Calculated properties

According to transition-state theory on rev-vdW-DF2//r2SCAN+rVV10, the reaction [C4H9S]* + TaCl5 → Cl* + [C4H9S]TaCl4 at a full inhibitor layer of butanethiol (bound by BuSH → C4H9S* + ½ H2; 6.1 per nm²) on W (110), bare (cell footprint 1.48 nm², gas pressure set to 10 Pa) (remark: not checked against measurements; from a constrained structure, not a true saddle; the final products' energy is unknown; with estimated vibrations) has a log₁₀ of the net reaction rate per surface site (s⁻¹) at 250 °C, side reactions ignored of -31.3, a log₁₀ of the net reaction rate per surface site (s⁻¹) at 400 °C, side reactions ignored of -24.5 and a log₁₀ of the net reaction rate per surface site (s⁻¹) at 550 °C, side reactions ignored of -20.2.

According to transition-state theory on rev-vdW-DF2//r2SCAN+rVV10, the reaction O-H* + HfCpCl3 → O-HfCl3* + CpH (HfCpCl3 = trichloro(cyclopentadienyl)hafnium) at a full inhibitor layer of aniline (bound by aniline + OH* → C6H6N* + H2O; 4.2 per nm²), less one molecule per cell, on amorphous HfO₂ with 6.7 OH per 100 Å² of surface (cell footprint 1.19 nm², gas pressure set to 10 Pa) (remark: not checked against measurements; one patch of a glass that a learned potential made; with estimated vibrations) has a log₁₀ of the net reaction rate per surface site (s⁻¹) at 150 °C, side reactions ignored of -12.0, a log₁₀ of the net reaction rate per surface site (s⁻¹) at 250 °C, side reactions ignored of -10.1 and a log₁₀ of the net reaction rate per surface site (s⁻¹) at 350 °C, side reactions ignored of -8.8.

At the transition-state theory on rev-vdW-DF2//r2SCAN+rVV10 level, the reaction MoO2Cl2 → MoOCl2* + O* on Cu(100) + ½ ML Cl (4-fold hollow, c(2×2)) (cell footprint 1.01 nm², gas pressure set to 10 Pa) (remark: this method missed its lab check on sticking probabilities; the product can fall back, so it assumes a further step that takes 1 s; with estimated vibrations) shows a log₁₀ of the net reaction rate per surface site (s⁻¹) at 150 °C, side reactions ignored of -34.4, a log₁₀ of the net reaction rate per surface site (s⁻¹) at 250 °C, side reactions ignored of -30.2, a log₁₀ of the net reaction rate per surface site (s⁻¹) at 350 °C, side reactions ignored of -27.3 and a log₁₀ of the net reaction rate per surface site (s⁻¹) at 450 °C, side reactions ignored of -25.2.

At the transition-state theory on ωB97M-V//r2SCAN+rVV10 level, the reaction [C2H4S2]H* + Hf(NMe2)4 → [C2H4S2]Hf(NMe2)3* + HNMe2 (Hf(NMe2)4 = tetrakis(dimethylamido)hafnium) at a full inhibitor layer of 1,2-ethanedithiol (bound by ethanedithiol + NH2* → C2H5S2* + NH3; 3.4 per nm²) on amorphous Si₃N₄ with 4.3 NH₂ and 4.3 NH per 100 Å² of surface (cell footprint 1.16 nm², gas pressure set to 10 Pa) (remark: not checked against measurements; its edge-sharing tetrahedra may be unusually reactive; one patch of a glass that a learned potential made; the reference layer relaxed to a lower form; the slab has a lower form; the top may be a constrained point on the way into the layer; with estimated vibrations) shows a log₁₀ of the net reaction rate per surface site (s⁻¹) at 150 °C, side reactions ignored of 3.9, a log₁₀ of the net reaction rate per surface site (s⁻¹) at 250 °C, side reactions ignored of 2.8 and a log₁₀ of the net reaction rate per surface site (s⁻¹) at 350 °C, side reactions ignored of 1.9.

At the transition-state theory on r2SCAN+rVV10 level, the reaction Ru(tmm)(CO)3 → Ru(tmm)(CO)2* + CO* (Ru(tmm)(CO)3 = tricarbonyl(trimethylenemethane)ruthenium) at a full inhibitor layer of diethyl sulfide (bound by Et2S → C2H5S* + C2H5*; 2.2 per nm²), less one molecule per cell, on clean (100) surface of TiN (cell footprint 1.78 nm², gas pressure set to 10 Pa) (remark: not checked against measurements; from a constrained structure, not a true saddle; the product can fall back, so it assumes a further step that takes 1 s; with estimated vibrations) shows a log₁₀ of the net reaction rate per surface site (s⁻¹) at 150 °C, side reactions ignored of -1.9, a log₁₀ of the net reaction rate per surface site (s⁻¹) at 250 °C, side reactions ignored of -4.1 and a log₁₀ of the net reaction rate per surface site (s⁻¹) at 350 °C, side reactions ignored of -5.6.

According to transition-state theory on HSE06-D3(BJ)//r2SCAN+rVV10, the reaction [C4H10O2Si]H* + Ru(EtCp)2 → [C4H10O2Si]Ru(EtCp)* + EtCpH (Ru(EtCp)2 = bis(ethylcyclopentadienyl)ruthenium) at a full inhibitor layer of butyltrihydroxysilane (bound by Si(nBu)(OH)3 + H* → SiC4H11O2* + H2O; 2.8 per nm²) on amorphous SiO2 with 4.1 OH per nm² (1.45 nm² cell, gas at 10 Pa) (remark: not checked against measurements; one patch of a glass that a learned potential made; the slab has a lower form; with estimated vibrations) has a log₁₀ of the net reaction rate per surface site (s⁻¹) at 150 °C, side reactions ignored of -19.6 and a log₁₀ of the net reaction rate per surface site (s⁻¹) at 250 °C, side reactions ignored of -16.5.

At the transition-state theory on optB88-vdW//r2SCAN+rVV10 level, the reaction C4H10N* → C4H9N + H* at a full inhibitor layer of butylamine (bound by BuNH2 → C4H10N* + ½ H2; 2.5 per nm²) on Ru (0001), bare (1.57 nm² of surface per supercell) (remark: r2SCAN+rVV10 missed its lab check on layers' densities and losses; faster ways of decomposing weren't searched; the loss may only thin the layer) shows a log₁₀ of the net reaction rate per surface site (s⁻¹) at 150 °C, side reactions ignored of 1.1, a log₁₀ of the net reaction rate per surface site (s⁻¹) at 250 °C, side reactions ignored of 4.6, a log₁₀ of the net reaction rate per surface site (s⁻¹) at 350 °C, side reactions ignored of 6.8 and a log₁₀ of the net reaction rate per surface site (s⁻¹) at 450 °C, side reactions ignored of 8.3.

At the transition-state theory on rev-vdW-DF2//r2SCAN+rVV10 level, the reaction [C6H5O3P]H* + MoCl5 → [C6H5O3P]MoCl4* + HCl at a full inhibitor layer of phenylphosphonic acid (bound by PhPO3H2 + OH* → PC6H6O3* + H2O; 3.6 per nm²) on amorphous Al₂O₃ with 7.2 OH per 100 Å² of surface (cell footprint 1.11 nm², gas pressure set to 10 Pa) (remark: not checked against measurements; a chelated product may be lower; one patch of a glass that a learned potential made; the slab has a lower form; with estimated vibrations) shows a log₁₀ of the net reaction rate per surface site (s⁻¹) at 250 °C, side reactions ignored of -15.7, a log₁₀ of the net reaction rate per surface site (s⁻¹) at 400 °C, side reactions ignored of -12.7 and a log₁₀ of the net reaction rate per surface site (s⁻¹) at 550 °C, side reactions ignored of -10.8.

According to transition-state theory on r2SCAN+rVV10, the reaction Si-H* + RuCp2 → Si-Ru(C5H5)* + CpH (RuCp2 = bis(cyclopentadienyl)ruthenium) on Si(110) slab with one H adsorbed on each Si atom of the top layer (cell footprint 1.25 nm², gas pressure set to 10 Pa) (remark: this method missed its lab check on sticking probabilities; other bonds change too) has a log₁₀ of the net reaction rate per surface site (s⁻¹) at 150 °C, side reactions ignored of -22.5, a log₁₀ of the net reaction rate per surface site (s⁻¹) at 250 °C, side reactions ignored of -18.0, a log₁₀ of the net reaction rate per surface site (s⁻¹) at 350 °C, side reactions ignored of -14.9 and a log₁₀ of the net reaction rate per surface site (s⁻¹) at 450 °C, side reactions ignored of -12.7.